Relaxed structures from a DFT study of S on C's site at the C core of the Lomer edge dislocation in SiC (F-43m)

They can include metastable forms and reference structures, such as a clean host or a free molecule. Learned potentials proposed many of the starting structures, and made any amorphous part.

The defect in the dipole's cell (C279SSi280, charge -2), relaxed in r2SCAN:
560
Lattice="15.3561 -15.482 -1.5404 15.3562 15.482 1.5401 0 0 12.3218" pbc="T T T"
Si 15.328 -13.814 0
C 16.975 -12.72 0.002
C 13.926 -12.646 0.004
Si 15.755 -9.393 0.001
Si 18.833 -9.439 0.001
Si 12.744 -9.315 0
Si 9.73 -9.203 0.002
C 20.433 -8.354 0.001
C 14.279 -8.264 0
C 17.317 -8.304 0.001
C 8.185 -8.198 0
C 11.271 -8.209 0
Si 6.649 -5.16 0
Si 9.728 -5.159 0
Si 12.738 -5.067 0
Si 15.735 -4.984 0.001
Si 18.82 -4.948 0.001
Si 21.965 -4.882 0.001
Si 25.125 -4.9 0
C 8.188 -4.177 0
C 5.178 -4.058 0
C 11.197 -4.058 0
C 14.166 -3.907 0
C 17.217 -3.862 0
C 20.338 -3.795 0.001
C 26.746 -3.84 0
C 23.544 -3.695 0
Si 7.041 -1.036 0
Si 9.339 -1.036 0
Si 25.963 -0.761 0
Si 4.181 -0.674 0
Si 12.197 -0.671 0
Si 1.134 -0.581 0
Si 15.237 -0.576 0
Si 18.312 -0.513 0.001
Si 28.74 -0.545 0
Si 21.419 -0.394 0.001
C 15.073 -14.898 1.542
Si 14.088 -11.563 1.544
Si 17.13 -11.629 1.542
C 18.763 -10.559 1.542
C 15.67 -10.485 1.542
C 12.689 -10.367 1.544
Si 8.187 -7.181 1.54
Si 11.276 -7.184 1.54
Si 14.293 -7.194 1.541
Si 17.33 -7.193 1.541
Si 20.436 -7.204 1.541
Si 23.54 -7.21 1.542
C 6.64 -6.177 1.54
C 9.735 -6.177 1.54
C 12.779 -6.118 1.54
C 15.79 -6.082 1.541
C 18.868 -6.076 1.541
C 21.987 -6.039 1.54
Si 8.19 -3.172 1.54
Si 5.252 -3.014 1.541
Si 11.129 -3.014 1.54
Si 14.044 -2.822 1.541
Si 17.092 -2.764 1.542
Si 20.24 -2.678 1.542
Si 26.859 -2.677 1.514
Si 23.541 -2.547 1.548
C 6.773 -2.048 1.54
C 9.605 -2.048 1.54
C 3.933 -1.757 1.541
C 12.447 -1.757 1.54
C 15.462 -1.669 1.54
C 18.549 -1.611 1.541
C 21.746 -1.473 1.537
Si 6.242 1.44 1.541
Si 10.144 1.434 1.54
Si 3.055 1.603 1.54
Si 13.325 1.595 1.54
Si 16.403 1.656 1.541
Si 19.407 1.754 1.546
Si 27.678 1.763 1.546
C 8.182 2.41 1.54
C 4.783 2.656 1.541
C 11.592 2.658 1.54
C 14.754 2.762 1.54
C 17.798 2.836 1.541
C 20.671 3.06 1.549
C 23.53 3.319 1.543
Si 6.624 5.947 1.541
Si 9.75 5.944 1.54
Si 12.897 6.037 1.54
Si 15.974 6.083 1.54
Si 18.983 6.163 1.541
Si 21.996 6.276 1.541
C 8.186 7.109 1.54
C 11.296 7.127 1.54
C 14.414 7.177 1.54
C 17.449 7.219 1.54
C 20.457 7.274 1.54
Si 18.994 10.411 1.54
Si 12.906 10.513 1.54
Si 15.995 10.493 1.54
C 14.515 11.623 1.54
C 17.567 11.576 1.54
C 28.548 -1.613 1.558
C 25.296 -1.529 1.586
Si 22.209 2.108 1.585
C 26.409 3.062 1.553
Si 24.864 2.176 1.732
Si 15.322 -13.815 3.08
C 16.973 -12.721 3.082
C 13.92 -12.648 3.083
Si 15.755 -9.391 3.082
Si 18.834 -9.438 3.081
Si 12.747 -9.31 3.084
Si 9.73 -9.201 3.084
C 20.434 -8.353 3.081
C 14.281 -8.26 3.082
C 17.318 -8.303 3.082
C 8.185 -8.195 3.081
C 11.272 -8.207 3.081
Si 6.649 -5.16 3.08
Si 9.728 -5.158 3.08
Si 12.739 -5.067 3.081
Si 15.736 -4.984 3.081
Si 18.821 -4.947 3.082
Si 21.967 -4.886 3.081
Si 25.122 -4.888 3.08
C 8.188 -4.177 3.08
C 5.178 -4.058 3.081
C 11.198 -4.058 3.08
C 14.167 -3.907 3.081
C 17.218 -3.862 3.081
C 20.341 -3.795 3.082
C 26.756 -3.804 3.079
C 23.54 -3.704 3.082
Si 7.04 -1.037 3.081
Si 9.34 -1.036 3.081
Si 4.18 -0.674 3.081
Si 12.2 -0.671 3.08
Si 1.125 -0.582 3.08
Si 15.248 -0.576 3.081
Si 18.345 -0.512 3.082
Si 28.748 -0.524 3.085
Si 21.53 -0.37 3.083
Si 25.54 -0.395 3.085
C 5.899 0.378 3.081
C 10.482 0.376 3.08
C 2.802 0.518 3.081
C 13.581 0.516 3.08
C 16.668 0.576 3.08
C 19.76 0.674 3.081
C 27.335 0.674 3.078
C 22.72 1.068 3.085
C 24.357 1.053 3.116
Si 8.185 3.581 3.081
Si 4.911 3.764 3.081
Si 11.463 3.765 3.08
Si 14.598 3.854 3.081
Si 17.642 3.921 3.083
Si 20.588 4.108 3.091
Si 26.496 4.118 3.101
Si 23.534 4.302 3.098
C 6.596 4.784 3.081
C 9.775 4.782 3.081
C 12.966 4.923 3.08
C 16.06 4.995 3.081
C 19.042 5.114 3.084
C 22.004 5.271 3.083
C 25.074 5.269 3.082
Si 11.292 8.277 3.081
Si 14.402 8.287 3.083
Si 17.438 8.288 3.08
Si 20.455 8.297 3.081
C 9.737 9.438 3.084
C 12.866 9.398 3.084
C 15.942 9.4 3.08
C 18.952 9.364 3.08
Si 14.645 12.723 3.088
Si 17.693 12.663 3.078
C 16.273 13.814 3.078
C 15.069 -14.902 4.621
Si 14.082 -11.562 4.621
Si 17.13 -11.629 4.621
C 18.763 -10.559 4.621
C 15.668 -10.486 4.621
C 12.682 -10.37 4.621
Si 8.187 -7.179 4.621
Si 11.277 -7.182 4.621
Si 14.295 -7.191 4.621
Si 17.331 -7.192 4.622
Si 20.436 -7.205 4.622
Si 23.542 -7.21 4.621
C 6.639 -6.176 4.621
C 9.735 -6.176 4.621
C 12.78 -6.117 4.621
C 15.792 -6.081 4.622
C 18.87 -6.075 4.622
C 21.987 -6.039 4.622
Si 8.19 -3.172 4.621
Si 5.25 -3.014 4.621
Si 11.13 -3.014 4.621
Si 14.047 -2.822 4.621
Si 17.098 -2.762 4.621
Si 20.251 -2.674 4.621
Si 26.836 -2.678 4.618
Si 23.541 -2.545 4.617
C 6.772 -2.048 4.621
C 9.605 -2.049 4.621
C 3.93 -1.757 4.621
C 12.449 -1.757 4.621
C 15.467 -1.669 4.621
C 18.56 -1.612 4.621
C 28.526 -1.613 4.624
C 21.768 -1.481 4.62
C 25.319 -1.487 4.625
Si 6.24 1.44 4.621
Si 10.146 1.434 4.621
Si 3.053 1.602 4.621
Si 13.329 1.594 4.621
Si 16.413 1.654 4.621
Si 19.426 1.75 4.623
Si 27.661 1.759 4.622
Si 22.244 2.082 4.63
C 8.182 2.41 4.621
C 4.782 2.656 4.622
C 11.594 2.657 4.62
C 14.759 2.761 4.62
C 17.808 2.832 4.621
C 20.693 3.047 4.623
C 26.389 3.047 4.624
C 23.54 3.318 4.625
Si 6.624 5.947 4.622
Si 9.75 5.943 4.621
Si 12.897 6.037 4.621
Si 15.975 6.082 4.622
Si 18.983 6.165 4.623
Si 21.995 6.28 4.624
C 8.186 7.107 4.622
C 11.296 7.127 4.621
C 14.414 7.176 4.622
C 17.449 7.22 4.622
C 20.456 7.276 4.621
Si 18.994 10.412 4.62
Si 12.91 10.523 4.623
Si 15.996 10.491 4.621
C 14.517 11.616 4.623
C 17.567 11.577 4.62
Si 24.835 2.085 4.65
Si 15.322 -13.815 6.162
C 16.973 -12.721 6.16
C 13.92 -12.648 6.159
Si 15.756 -9.391 6.161
Si 18.834 -9.439 6.161
Si 12.746 -9.311 6.158
Si 9.73 -9.201 6.158
C 20.433 -8.354 6.161
C 14.281 -8.261 6.16
C 17.318 -8.303 6.161
C 8.185 -8.195 6.161
C 11.272 -8.207 6.161
Si 6.648 -5.159 6.161
Si 9.728 -5.158 6.161
Si 12.739 -5.067 6.161
Si 15.737 -4.983 6.162
Si 18.823 -4.946 6.162
Si 21.966 -4.883 6.162
Si 25.121 -4.888 6.161
C 8.188 -4.177 6.161
C 5.177 -4.058 6.162
C 11.198 -4.058 6.161
C 14.168 -3.906 6.161
C 17.22 -3.861 6.162
C 20.343 -3.793 6.162
C 26.747 -3.798 6.161
C 23.544 -3.696 6.161
Si 7.04 -1.036 6.161
Si 9.34 -1.036 6.161
Si 4.178 -0.674 6.161
Si 12.202 -0.671 6.161
Si 1.125 -0.582 6.161
Si 15.25 -0.576 6.161
Si 18.35 -0.512 6.161
Si 28.731 -0.522 6.161
Si 21.54 -0.371 6.162
Si 25.548 -0.382 6.161
C 5.899 0.378 6.161
C 10.483 0.376 6.161
C 2.8 0.517 6.161
C 13.583 0.515 6.161
C 16.671 0.575 6.161
C 19.765 0.671 6.161
C 27.33 0.676 6.161
C 22.725 1.063 6.161
C 24.363 1.056 6.161
Si 8.186 3.58 6.161
Si 4.91 3.763 6.162
Si 11.464 3.764 6.161
Si 14.601 3.853 6.161
Si 17.647 3.919 6.161
Si 20.599 4.101 6.161
Si 26.487 4.104 6.161
Si 23.539 4.292 6.161
C 6.596 4.783 6.162
C 9.776 4.781 6.161
C 12.968 4.922 6.161
C 16.063 4.993 6.161
C 19.048 5.109 6.161
C 22.009 5.27 6.161
C 25.074 5.269 6.161
Si 11.292 8.276 6.162
Si 14.401 8.287 6.162
Si 17.438 8.288 6.161
Si 20.454 8.299 6.161
C 9.741 9.442 6.162
C 12.864 9.401 6.163
C 15.941 9.4 6.162
C 18.951 9.366 6.161
Si 14.633 12.723 6.158
Si 17.689 12.663 6.161
C 16.266 13.813 6.161
C 15.073 -14.898 7.7
Si 14.088 -11.563 7.698
Si 17.13 -11.629 7.701
C 18.763 -10.559 7.701
C 15.67 -10.485 7.7
C 12.688 -10.368 7.698
Si 8.187 -7.181 7.702
Si 11.276 -7.184 7.701
Si 14.294 -7.193 7.702
Si 17.33 -7.193 7.702
Si 20.436 -7.205 7.701
Si 23.542 -7.21 7.701
C 6.64 -6.177 7.702
C 9.735 -6.177 7.702
C 12.78 -6.118 7.702
C 15.791 -6.082 7.702
C 18.869 -6.076 7.702
C 21.987 -6.039 7.701
Si 8.19 -3.172 7.701
Si 5.25 -3.014 7.702
Si 11.13 -3.013 7.701
Si 14.047 -2.822 7.702
Si 17.098 -2.762 7.702
Si 20.251 -2.674 7.702
Si 26.836 -2.678 7.704
Si 23.541 -2.546 7.706
C 6.772 -2.048 7.701
C 9.605 -2.048 7.701
C 3.93 -1.757 7.702
C 12.449 -1.757 7.701
C 15.467 -1.669 7.702
C 18.56 -1.612 7.702
C 28.526 -1.613 7.698
C 21.768 -1.481 7.703
C 25.318 -1.488 7.698
Si 6.24 1.44 7.701
Si 10.146 1.434 7.701
Si 3.052 1.602 7.701
Si 13.329 1.594 7.701
Si 16.412 1.654 7.701
Si 19.426 1.75 7.7
Si 27.66 1.758 7.7
Si 22.244 2.082 7.692
Si 24.835 2.085 7.672
C 8.182 2.409 7.701
C 4.781 2.656 7.702
C 11.594 2.657 7.7
C 14.759 2.761 7.701
C 17.809 2.832 7.701
C 20.693 3.047 7.7
C 26.389 3.047 7.698
C 23.54 3.318 7.698
Si 6.624 5.947 7.702
Si 9.75 5.943 7.701
Si 12.897 6.036 7.7
Si 15.975 6.082 7.7
Si 18.983 6.165 7.699
Si 21.995 6.28 7.698
C 8.186 7.108 7.701
C 11.296 7.126 7.701
C 14.415 7.176 7.7
C 17.449 7.219 7.7
C 20.455 7.277 7.701
Si 18.993 10.412 7.702
Si 12.906 10.525 7.701
Si 15.995 10.493 7.701
C 14.514 11.622 7.701
C 17.565 11.577 7.701
Si 15.328 -13.815 9.242
C 16.975 -12.72 9.24
C 13.926 -12.647 9.238
Si 15.755 -9.393 9.241
Si 18.833 -9.439 9.242
Si 12.744 -9.315 9.242
Si 9.73 -9.203 9.24
C 20.433 -8.354 9.242
C 14.279 -8.264 9.242
C 17.317 -8.304 9.242
C 8.185 -8.198 9.242
C 11.271 -8.209 9.242
Si 6.649 -5.16 9.242
Si 9.728 -5.158 9.242
Si 12.739 -5.067 9.242
Si 15.735 -4.984 9.241
Si 18.821 -4.947 9.242
Si 21.967 -4.887 9.241
Si 25.122 -4.889 9.243
C 8.188 -4.177 9.242
C 5.178 -4.059 9.242
C 11.198 -4.058 9.241
C 14.167 -3.907 9.241
C 17.218 -3.862 9.241
C 20.341 -3.795 9.241
C 26.756 -3.804 9.242
C 23.54 -3.705 9.24
Si 7.04 -1.036 9.242
Si 9.34 -1.036 9.242
Si 4.18 -0.674 9.242
Si 12.2 -0.671 9.241
Si 1.125 -0.582 9.243
Si 15.248 -0.576 9.241
Si 18.345 -0.512 9.242
Si 28.747 -0.524 9.237
Si 21.531 -0.37 9.24
Si 25.539 -0.396 9.237
C 5.899 0.378 9.242
C 10.482 0.376 9.241
C 2.802 0.518 9.242
C 13.581 0.516 9.241
C 16.668 0.576 9.242
C 19.76 0.674 9.242
C 27.335 0.674 9.244
C 22.719 1.068 9.238
C 24.357 1.053 9.207
Si 8.185 3.58 9.241
Si 4.911 3.764 9.242
Si 11.463 3.764 9.241
Si 14.598 3.854 9.24
Si 17.642 3.921 9.239
Si 20.588 4.108 9.231
Si 26.495 4.118 9.221
Si 23.534 4.302 9.225
C 6.596 4.783 9.242
C 9.775 4.781 9.241
C 12.966 4.922 9.241
C 16.06 4.994 9.24
C 19.042 5.113 9.238
C 22.004 5.271 9.24
C 25.074 5.269 9.24
Si 11.292 8.276 9.24
Si 14.401 8.287 9.24
Si 17.438 8.287 9.241
Si 20.455 8.297 9.242
C 9.741 9.442 9.241
C 12.864 9.4 9.239
C 15.942 9.399 9.24
C 18.952 9.364 9.242
Si 14.633 12.723 9.244
Si 17.689 12.663 9.242
C 16.266 13.813 9.242
Si 24.863 2.176 10.59
C 25.296 -1.528 10.736
Si 22.209 2.108 10.736
C 15.082 -14.897 10.782
Si 14.084 -11.566 10.782
Si 17.131 -11.63 10.782
C 18.763 -10.559 10.782
C 15.668 -10.487 10.782
C 12.681 -10.376 10.782
Si 8.187 -7.181 10.782
Si 11.276 -7.184 10.782
Si 14.293 -7.194 10.782
Si 17.33 -7.193 10.782
Si 20.436 -7.205 10.783
Si 23.541 -7.21 10.78
C 6.64 -6.177 10.782
C 9.735 -6.178 10.782
C 12.779 -6.118 10.782
C 15.79 -6.082 10.782
C 18.868 -6.076 10.782
C 21.987 -6.039 10.783
Si 8.19 -3.172 10.782
Si 5.252 -3.014 10.782
Si 11.129 -3.014 10.782
Si 14.044 -2.822 10.782
Si 17.092 -2.764 10.781
Si 20.239 -2.678 10.781
Si 26.859 -2.677 10.807
Si 23.542 -2.547 10.774
C 6.773 -2.048 10.782
C 9.605 -2.048 10.782
C 3.933 -1.757 10.781
C 12.447 -1.757 10.782
C 15.462 -1.669 10.782
C 18.549 -1.611 10.782
C 28.547 -1.614 10.763
C 21.745 -1.473 10.786
Si 6.242 1.44 10.782
Si 10.144 1.434 10.781
Si 3.055 1.603 10.782
Si 13.325 1.595 10.781
Si 16.403 1.656 10.78
Si 19.406 1.754 10.777
Si 27.678 1.763 10.776
C 8.182 2.41 10.781
C 4.783 2.656 10.782
C 11.592 2.658 10.781
C 14.754 2.762 10.781
C 17.799 2.836 10.78
C 20.671 3.06 10.773
C 26.408 3.061 10.77
C 23.529 3.32 10.779
Si 6.623 5.947 10.781
Si 9.75 5.943 10.781
Si 12.897 6.037 10.781
Si 15.975 6.082 10.78
Si 18.983 6.163 10.781
Si 21.996 6.276 10.782
C 8.185 7.107 10.781
C 11.296 7.127 10.781
C 14.414 7.176 10.78
C 17.449 7.219 10.781
C 20.457 7.274 10.782
Si 18.994 10.412 10.782
Si 12.91 10.523 10.779
Si 15.996 10.49 10.781
C 14.517 11.616 10.779
C 17.567 11.577 10.782
C 5.901 0.379 12.322
C 10.48 0.377 12.322
C 2.806 0.519 12.322
C 13.575 0.516 12.322
C 16.652 0.578 12.321
C 19.713 0.678 12.323
C 27.37 0.702 12.322
S 24.309 0.908 12.322
C 22.498 1.116 12.321
Si 8.185 3.581 12.322
Si 4.911 3.764 12.322
Si 11.462 3.765 12.321
Si 14.597 3.855 12.322
Si 17.641 3.922 12.322
Si 20.591 4.105 12.322
Si 26.485 4.107 12.322
Si 23.542 4.294 12.322
C 6.596 4.784 12.322
C 9.775 4.782 12.322
C 12.966 4.923 12.321
C 16.059 4.995 12.321
C 19.044 5.111 12.322
C 22.01 5.263 12.322
C 25.074 5.265 12.322
Si 11.292 8.277 12.322
Si 14.402 8.287 12.32
Si 17.438 8.287 12.322
Si 20.455 8.297 12.322
C 9.737 9.438 12.319
C 12.866 9.398 12.318
C 15.942 9.4 12.322
C 18.952 9.364 12.322
Si 14.645 12.723 12.314
Si 17.693 12.663 12.324
C 16.273 13.814 12.324
